Simulation summary

r2SCAN+rVV10 gives a neutral Ge atom on Si's site in H-covered Si(001)-2×1, strained by +1.5% in its plane (2.44 nm² cell) a ⟨d(Ge–host)⟩ for the bonds of Ge in the top atomic layer of 2.42 angstrom, a mean distance from Ge in the second atomic layer to its bonded host neighbours of 2.42 angstrom, a mean length of the Ge atom's bonds to the host (in the third atomic layer (between the dimer rows)) of 2.43 Å, a mean length of the Ge atom's bonds to the host (in the third atomic layer (under a dimer row)) of 2.39 Å, a mean length of the Ge atom's bonds to the host (in the fourth atomic layer (between the dimer rows)) of 2.42 Å and a mean length of the Ge atom's bonds to the host (in the fourth atomic layer (under a dimer row)) of 2.38 Å.